DFT results

the Co-Cu-Sn compound CoCuSn₂ (P3̄m1) was studied in MACE-MPA-0 (machine-learned potential), where its atomic volume equals 18.0 A^3/atom.